Calculated properties

optB88-vdW//rev-vdW-DF2 predicts that CH3CH2CH2C* → CH3CH2CHC* + H* on N/Ti-terminated TiN(100) (remark: the same calculation in rev-vdW-DF2 missed its lab check) has an activation barrier from the adsorbed reactant of 0.92 eV.
optB88-vdW//rev-vdW-DF2 gives the loss of one H atom from adsorbed MoO2(C2H5)Br to the Mo(110) surface, leaving MoO2(C2H4)Br* and H* (remark: the same calculation in rev-vdW-DF2 missed its lab check) an activation barrier from the adsorbed reactant of 0.71 eV.
optB88-vdW//rev-vdW-DF2 predicts that the reaction AlCl* → Al* + Cl* on Ru(0001) (remark: the same calculation in rev-vdW-DF2 missed its lab check) has an activation barrier from the adsorbed reactant of 0.61 eV and an energy of the transition state relative to the gas-phase reactant of -2.39 eV.
optB88-vdW//rev-vdW-DF2 gives the surface step CH2NH2(ads) → CH2NH(ads) + H(ads) on CsCl-structured RuSi(110) with mixed Ru/Si termination (remark: the same calculation in rev-vdW-DF2 missed its lab check) an activation barrier from the adsorbed reactant of 1.26 eV.
RPBE//rev-vdW-DF2 gives decomposition of adsorbed CH2C(O)CHCCHC to adsorbed CCHCCHCO and adsorbed CH2 on the Rh(111) surface an activation barrier from the adsorbed reactant of 1.00 eV.
r²SCAN+rVV10//rev-vdW-DF2 predicts that the reaction SiH2F* → SiHF* + H* on Ir(111) (remark: the same calculation in rev-vdW-DF2 missed its lab check; the saddle is mainly another motion than the bond's breaking) has an activation barrier from the adsorbed reactant of 0.01 eV.
rev-vdW-DF2 predicts that the reaction SiH3F* → SiH3* + F* on Si-terminated hexagonal MoSi2(10-11) (remark: this method missed its lab check) has an activation barrier from the adsorbed reactant of 0.79 eV and an energy of the transition state relative to the gas-phase reactant of 0.52 eV.
optB88-vdW//rev-vdW-DF2 predicts that the reaction Al(N(CH3)2)F* → AlF* + N(CH3)2* on Al/Ir-terminated IrAl(110) (remark: the same calculation in rev-vdW-DF2 missed its lab check) has an activation barrier from the adsorbed reactant of 0.86 eV.